In experiments on CdTe (F-43m), the ionisation energy is 5.72 eV. Within WC, CdTe(010) surface [Pbca, #61] (18.4 Å thick film) is found to have a VBM depth below vacuum of 5.27 eV.
AlBaLiF6(11-20) surface [P312, #149] (5.1 Å thick film) was studied in DFT (r2SCAN), where its VBM depth below vacuum equals 8.40 eV.
Within hybrid DFT (HSE06), the (010) surface of BiNbO4 [C2/c] (5.6 Å film) is found to have a VBM depth below vacuum of 8.54 eV.
Within HSE06+D3(BJ), an isolated sheet of HfSSe [C2/m, #12] (number of layers: 1) is found to have a VBM depth below vacuum of 6.38 eV.
A (110) film of WTiO4 (about 7 Å thick ({100} on the underlying tetragonal axes), with Se for the outermost O) was studied in DFT-PBEsol, where its VBM depth below vacuum equals 5.25 eV.
Zr2Se(11-20) surface [P63/mmc, #194] (3.5 Å thick film) was studied in hybrid DFT (HSE06), where its VBM depth below vacuum equals 4.35 eV.
The (010) surface of Rb2Se5 [C2/m] (17.0 Å film) was studied in DFT (r2SCAN), where its VBM depth below vacuum equals 4.48 eV.
Within MVS, ordered Ga0.6Al0.4P0.8Sb0.2(010) surface [Imm2, #44] (4.0 Å thick film) is found to have a VBM depth below vacuum of 5.20 eV.